DFT results

[r2SCAN+U] CsNiP₃O₉ [#146]: T_N = 1.9 K, mean-field ordering temperature = 2.8 K, Curie–Weiss θ = -3.5 K, spin wave (SW) bandwidth W_SW = 0.75 meV, spin-wave velocity v_sw (maximum) = 0.49 km s⁻¹, smallest spin wave velocity = 0.23 km s⁻¹
[r2SCAN meta-GGA] Pd₁₂Zn₃As (palladium zinc arsenide) [#123]: absorption cross section per particle volume (C_abs/V) for a small sphere immersed in water, 400 to 700 nm = 14 μm²/μm³, absorption cross section per particle volume (C_abs/V) for a small sphere immersed in water, 700 to 1350 nm = 4.2 μm²/μm³
[r2SCAN meta-GGA] Hf₃Cu₄Ge₂ (hafnium copper germanide) [#189]: 4p-projected electron count per Ge site in the occupied bands = 3.3, occupied Ge 4p band center relative to the Fermi level = -3.72 eV
[r2SCAN meta-GGA] cubic NiP2 [Pa-3]: elastic modulus c11 = 389 GPa, elastic modulus c12 = 41.2 GPa, elastic modulus c44 = 94.3 GPa